Computed values

Q: What does r²SCAN give for the Mössbauer signal from 155Gd nuclei in GdYAg2O4 (P-3m1, trigonal)?
A: The Gd isomer shift relative to the SmPd3 source is 0.51 mm/s, the Gd quadrupole coupling constant is 9.95 mm/s, the electric field gradient Vzz at Gd is 22.6 ×10²¹ V/m² and the Gd quadrupolar asymmetry parameter ηQ is 0.00.

Task: estimate the r²SCAN result for the Mössbauer signal from 155Gd nuclei in GdPuMn2As2O2 (P4mm, tetragonal).
Answer: Gd isomer shift relative to the SmPd3 source 0.55 mm/s, Gd quadrupole coupling constant 7.16 mm/s, electric field gradient Vzz at Gd 16.3 ×10²¹ V/m² and Gd quadrupolar asymmetry parameter ηQ 0.03

Task: estimate the r²SCAN result for the Mössbauer signal from 155Gd nuclei in RbGd(SO4)2·H2O (P2_1/c, monoclinic).
Answer: Gd isomer shift relative to the SmPd3 source 0.61 mm/s, Gd quadrupole coupling constant -1.78 mm/s, electric field gradient Vzz at Gd -4.05 ×10²¹ V/m² and Gd quadrupolar asymmetry parameter ηQ 0.87

Task: estimate the r2SCAN+rVV10 result for the 155Gd Mössbauer spectrum of GdPtBi (F-43m).
Answer: Gd isomer shift relative to the SmPd3 source 0.40 mm/s, Gd quadrupole coupling constant -0.02 mm/s, electric field gradient Vzz at Gd -0.041 ×10²¹ V/m² and Gd quadrupolar asymmetry parameter ηQ 0.00

Q: What does r²SCAN give for the Mössbauer signal from 155Gd nuclei in Gd2Zn(SO4)2(TeO3)2 (P-1, triclinic)?
A: The Gd isomer shift relative to the SmPd3 source is 0.59 mm/s, the Gd quadrupole coupling constant is -2.16 mm/s, the electric field gradient Vzz at Gd is -4.91 ×10²¹ V/m² and the Gd quadrupolar asymmetry parameter ηQ is 0.73.